First-principles data

Crystal & Symmetry & System & Theory & Share of the heat-carrying phonons' scattering that is by four-phonon collisions at 300 K by the Boltzmann equation in HSE06 [%] & Free path beyond which half of the heat is carried at 300 K by the Boltzmann equation in HSE06 [nm] \\
\hline
molybdenum trifluoride & R32 & temperature: 300 & DFT-HSE06 & 17.9 & 20.5 \\
Mg3MnO4 & Pm-3m & temperature: 300, grain: 20 & DFT-HSE06 & 8.3 & 105.5 \\